{"compound": "Y2ScAs2", "space_group": "P4/mbm", "system": "neutral vacant scandium site (Va(Sc)), 30-atom cell, from the pure elements", "method": "r²SCAN", "energy of formation [eV]": 1.8}
{"compound": "BaAuAgGe2", "space_group": "I-4m2", "method": "r²SCAN", "DOS within ~0.2 eV of EF [states/eV per atom]": 0.345}
{"compound": "Nb2Ru", "space_group": "P-3m1", "system": "(10-10) facet, 3.9 Å film", "method": "r²SCAN+SOC", "DOS within ~0.2 eV of EF [states/eV per atom]": 1.206}
{"compound": "La5Ag3", "space_group": "P4/mmm", "method": "HISS", "DOS within ~0.4 eV of EF [states/eV per atom]": 1.000}
{"compound": "SrTiP2O8", "space_group": "C2/c", "system": "substitutional silicon on the phosphorus site (Si(P)), 1 in 8", "method": "r²SCAN", "remark": "doubtful: the cell isn't fully relaxed", "total spin moment ms of the cell [Bohr magnetons]": 1, "largest on-site spin moment [Bohr magnetons]": 0.603}
{"compound": "In2Al2SSe3", "space_group": "Pm", "method": "DFT-LDA", "remark": "doubtful: it includes the strain energy of another functional's geometry", "E_form [eV/atom]": -0.6}
{"compound": "ZrRh3Ge2", "space_group": "P63/mmc", "system": "neutral O interstitial, 36-atom cell", "method": "GGA-PBEsol", "DOS within ~0.4 eV of EF [states/eV per atom]": 0.363}
{"compound": "MgPd2In", "space_group": "P4/mmm", "method": "PET-OMAD-S (machine-learned potential)", "shear modulus (VRH average) [GPa]": 30.43, "isotropic Young's modulus in the Voigt–Reuss–Hill (VRH) scheme [GPa]": 83.89, "Poisson's ratio from the Hill-averaged bulk and shear moduli": 0.378, "longitudinal wave velocity of the polycrystalline aggregate [km/s]": 4.167, "transverse wave speed cT in a polycrystalline solid [km/s]": 1.843, "Debye temperature ΘD from the average sound velocity [K]": 244.2}
{"compound": "Sr5Ag3", "space_group": "Fmmm", "system": "substitutional lanthanum on the strontium site (La(Sr)) (4-fold site), 1 in 20", "method": "PET-OMat-S (machine-learned potential)", "substitution energy [eV]": 0.4}
{"compound": "Ta3VW2", "space_group": "P4/mmm", "system": "(110) facet, 9.0 Å film", "method": "r²SCAN", "specific surface energy [J/m²]": 2.9}
{"compound": "Mg3Zr4", "space_group": "P63/m", "method": "r²SCAN", "DOS within ~0.4 eV of EF [states/eV per atom]": 0.812}
{"compound": "SnSe3", "space_group": "P21/m", "system": "(100) surface, 5.6 Å film", "method": "HSE", "computed electronic band gap [eV]": 0.9}
{"compound": "YZnPS", "system": "2D slab", "method": "HSE", "CBM depth below vacuum [eV]": 4.8}
{"compound": "NiTaO4", "space_group": "I41md", "method": "HSE", "computed largest gap near EF [eV]": 2.009, "computed gap between the highest occupied and lowest unoccupied levels [eV]": 2.009, "largest on-site spin moment [Bohr magnetons]": 1.073}
{"compound": "Sr3MoO6", "space_group": "P21/c", "method": "HSE", "lattice parameter a [Å]": 5.798, "lattice parameter b [Å]": 6.051, "lattice parameter c [Å]": 10.14}
{"compound": "Nb2Co3Sn", "space_group": "P63/mmc", "method": "MACE-MPA-0 (machine-learned potential)", "elastic tensor component C44 [GPa]": 42.91, "Poisson's ratio from the Hill-averaged bulk and shear moduli": 0.361, "longitudinal wave velocity of the polycrystalline aggregate [km/s]": 5.535, "transverse wave speed cT in a polycrystalline solid [km/s]": 2.579, "Debye temperature ΘD from the average sound velocity [K]": 354.9}
{"compound": "Pt2CuAl", "space_group": "Pmmm", "method": "HSEsol", "Debye temperature ΘD from the average sound velocity [K]": 335.9}
{"compound": "hafnium nitride (HfN)", "space_group": "P63/mmc", "measured": "HfN (NaCl type, Fm-3m): formation enthalpy = -369.4 kJ/mol, or -1.914 eV/atom", "method": "MS-B86bl", "remark": "doubtful: it includes the strain energy of another functional's geometry", "E_form [eV/atom]": -1.6}
{"compound": "TiMoC", "space_group": "I41md", "system": "(110) facet, 6.0 Å film", "method": "r²SCAN+SOC", "computed electronic band gap [eV]": 0.0}
{"compound": "Pt2AuCu", "space_group": "P63/mmc", "system": "(11-20) facet, 4.1 Å film", "method": "r²SCAN", "remark": "doubtful", "DOS within ~0.2 eV of EF [states/eV per atom]": 1.069}
{"compound": "Ta2CoAl3", "space_group": "P63/mmc", "system": "(10-10) facet, 4.4 Å film", "method": "PBEsol+SOC", "work function φ [eV]": 4.1}
{"compound": "LaScGa2", "space_group": "Fm-3m", "system": "(110) facet, 7.5 Å film", "method": "HSE", "computed electronic band gap [eV]": 0.0}
{"compound": "Zr3V3C", "space_group": "Fd-3m", "system": "substitutional tin on the vanadium site (Sn(V)) (site 2 of 2), 1 in 12", "method": "PBEsol+DMFT", "largest long-lived d-shell local moment in the paramagnetic state [Bohr magnetons]": 0.573, "maximum short-time (τ = 0) d-shell moment [Bohr magnetons]": 2.015}
{"compound": "silver antimony sulfide (AgSbS2)", "space_group": "P4mm", "system": "(100) facet, 11.0 Å film", "method": "r²SCAN", "average nearest-neighbor distance [Å]": 2.479, "separation of the film's two opposite outermost atomic planes [Å]": 8.539, "minimum interatomic distance [Å]": 2.369}